When a vacuum-separated ZrO₂ (111) slab containing 4 cation layers and constructed from the monoclinic structure (space group P21/c) (nothing adsorbed on either face) is calculated with HSE06 on r2SCAN+rVV10 geometries (remark: not checked against measurements), the E_surf (mean of both faces) is 1.25 J m-2, the ΔE vs. bulk monoclinic (P21/c) is 480.4 meV per cation and the absolute vacuum-level difference between the two surfaces is 0.00 eV.
When a freestanding (100)-oriented antipolar Pbca HfO₂ thin film with a thickness of 7 cation layers (indexed with a = 10.0 Å, b = 5.2 Å, c = 5.0 Å, no adsorbates) is calculated with r2SCAN on r2SCAN+rVV10 geometries (remark: not checked against measurements), the E_surf (mean of both faces) is 2.18 J m-2, the ΔE vs. bulk monoclinic (P21/c) is 554.5 meV per cation, the energy of the parent bulk crystal relative to the bulk monoclinic (P21/c) phase is 44.1 meV per cation and the absolute vacuum-level difference between the two surfaces is 0.21 eV.
When a substrate-free Hf₀.₅Zr₀.₅O₂ film 8 cation layers thick, cut parallel to the (112) plane of the tetragonal P42/nmc crystal (3 peroxo-type O adatom(s) per 37 Å² surface cell on each side, layer-by-layer Hf/Zr ordering, indices of the 3.6 × 3.6 × 5.2 Å bulk cell) is calculated with r2SCAN on r2SCAN+rVV10 geometries (remark: not checked against measurements; it may have no barrier to the lower form; only metastable), the E_surf (mean of both faces, relative to the crystal and free O2 at 0 K) is 2.16 J m-2, the relative energy (references: bulk monoclinic P21/c and free O₂, 0 K) is 732.9 meV per cation and the absolute vacuum-level difference between the two surfaces is 0.25 eV.